Computed values

Compound; System; Functional; Remark; Result
aqueous species GeCl(OH)2⁻; trigonal-pyramidal geometry, singlet state; B3LYP-D4/C-PCM with no outer waters; -; "bond length from Ge to Cl 2.482 Å; shortest bond length from Ge to hydroxide 1.877 Å; longest bond length from Ge to hydroxide 1.892 Å"
HfO2 on SiO2/Si(110); "Hf atom (bonded to 6 O at 1.97 to 2.34 Å and 1 H at 2.03 Å; bonded to the added H; 1.2 Å into the amorphous HfO2 from the SiO2/HfO2 interface nearest the channel's lower face) at interstitial H (charge -1; 0.6 Å into the amorphous SiO2 from the SiO2/HfO2 interface nearest the channel's lower face) in a stack"; HSE06 ΔSCF; "atoms' shifts narrowly missed their lab check; one small model of the interface; a final state kept from drawing electrons into an empty level; the frozen core made Hf's shifts 21% too large in test molecules"; core-level Hf 4f binding-energy shift (relative to the mean line inside the amorphous HfO2 without the defect) -0.64 eV
amorphous In-Zn-O with In:Zn = 2:1; "Zn atom (neighbours O at 1.96, 2.00, 2.06 and 2.14 Å; H at 1.67 Å; nearest metal In at 3.00 Å; 1.67 Å from the defect) at interstitial H (charge -1; as H on metal; nearest metals Zn at 1.7 Å, In at 1.9 Å, In at 2.7 Å, In at 3.1 Å and In at 3.2 Å)"; HSE06 ΔSCF on r2SCAN geometries; "not checked against measurements; a learned potential made the glass; usually not the lowest form at this charge; without the cell's charged background, about 0.2 eV higher per unit of positive charge"; core-level Zn 2p binding-energy shift (relative to its element's mean in the defect-free film) -0.46 eV
the first transition state in the aqueous cleavage of the Ge-Ge bond of Ge(GeH3)3-GeH3 (a cluster model of germanium) by HF with H3O⁺; "3 further explicit waters, etchant at 1 mol/L, its parts already together, dissociative path; at this point: Ge-Ge breaks and 2 H transfers"; B3LYP-D4/C-PCM; -; "Ge-Ge distance (bond to the leaving group) 2.713 Å; magnitude of the imaginary frequency 1080 cm-1"